Computed values

Compound, Case, Functional, Remark, Arrhenius activation energy for reaction from the adsorbed state (250 °C) [eV], "log₁₀ of the forward reaction rate per surface site (s⁻¹) at 250 °C, back reaction ignored"
a-HfO2 (6.7 OH/nm²), "reaction Hf(NEtMe)4 → HfC12H32N4(H)* (in which the surface's O-H bond parts, with what it took from the surface in brackets; Hf(NEtMe)4 = tetrakis(ethylmethylamido)hafnium) at a full inhibitor layer of trimethoxy(propyl)silane (bound by Si(nPr)(OMe)3 + H* → SiC5H13O2* + CH4O; 2.5 per nm²), less one molecule per cell,, 1.19 nm² cell, gas at 10 Pa", transition-state theory on optB88-vdW//r2SCAN+rVV10, not checked against measurements; crowded by its periodic images; one patch of a glass that a learned potential made; with estimated vibrations, 0.42, 2.4